Calculations on a N-for-C substitution (site 2 of 3) in titanium carbide Ti8C5 (No. 166) (on 1 of 10 sublattice sites) with PBEsol yield a substitution energy of -2.31 eV. Calculations on a Pb-for-Mn substitution in manganese bismuth telluride MnBi2Te4 (No. 166) (on 1 of 4 sublattice sites) with MACE-MPA-0 (machine-learned potential) (remark: doubtful: it includes the strain energy of another functional's geometry) yield a substitution energy of -0.45 eV. With PBE, we obtain for a Zn-for-Mg substitution in magnesium indium aluminum oxide MgInAlO4 (No. 160) (on 1 of 4 sublattice sites) a substitution energy of 2.64 eV. With r2SCAN, we obtain for Sn substituting for Ga in GaAl3P2As2 (Pm) (1 in 4) (remark: doubtful) a substitution energy of 1.65 eV. Calculations on a Sn-for-Al substitution in barium aluminum germanide BaAlGe (No. 187) ((0001) biaxial strain ε∥ = +2.25% (ordered-cell indexing), 1 of 8 sublattice sites) with PET-OMat-S (machine-learned potential) yield a substitution energy of -0.11 eV. Calculations on an As-for-Si substitution in CaF2-type cobalt disilicide (on 1 of 16 sublattice sites) with PBE yield a substitution energy of 0.77 eV. Calculations on a Ti-for-Ta substitution in intermetallic TaWMo (No. 107) (on 1 of 9 sublattice sites) with PET-OMat-S (machine-learned potential) yield a substitution energy of 0.04 eV. Calculations on a Zn-for-Al substitution in Al4As3P (No. 215) (on 1 of 16 sublattice sites) with PET-OMat-S (machine-learned potential) yield a substitution energy of 0.95 eV.